| Formula | Space group | Functional | μ_e (n = 10¹⁹ cm⁻³, 600 K, AMSET) [cm2/V·s] |
|---|---|---|---|
| BeAg2SiTe4 | I-4, #82 | AMSET without the carriers' screening of phonons (r²SCAN's bands fitted to HSE06's, with spin-orbit coupling) | 49 |